Au4LuSr (No. 123)
functional: DFT-PBEsol
logarithmic average phonon frequency ω_log: 8.1 meV
λ⟨ω²⟩: 25 meV²

GaPt (No. 198)
functional: DFT-PBEsol
logarithmic average phonon frequency ω_log: 11.9 meV
λ⟨ω²⟩: 50 meV²

IrSrGe3 (No. 107)
functional: DFT-PBEsol
logarithmic average phonon frequency ω_log: 13.7 meV
London penetration depth λ_L in the clean limit: 57 nm
superconducting coherence length in the clean limit: 3965 nm
λ⟨ω²⟩: 102 meV²

ZrNb2 (I4/mmm)
functional: DFT-PBEsol
logarithmic average phonon frequency ω_log: 13.3 meV
London penetration depth λ_L in the clean limit: 52 nm
superconducting coherence length in the clean limit: 12 nm
superconducting gap anisotropy on the Fermi surface: 28 %
λ⟨ω²⟩: 328 meV²

GaMoGe (No. 43)
functional: DFT-PBEsol
logarithmic average phonon frequency ω_log: 19.2 meV
London penetration depth λ_L in the clean limit: 66 nm
superconducting coherence length in the clean limit: 2335 nm
λ⟨ω²⟩: 163 meV²

CoYBN (No. 129)
functional: DFT-PBEsol
logarithmic average phonon frequency ω_log: 34.3 meV
λ⟨ω²⟩: 227 meV²

AlIr2La (No. 166)
functional: DFT-PBEsol
logarithmic average phonon frequency ω_log: 10.5 meV
London penetration depth λ_L in the clean limit: 92 nm
superconducting coherence length in the clean limit: 526 nm
λ⟨ω²⟩: 86 meV²

Ti3Al (P63/mmc)
functional: DFT-r2SCAN
logarithmic average phonon frequency ω_log: 22.8 meV
r2SCAN-calculated λ × mean-squared phonon energy: 144 meV²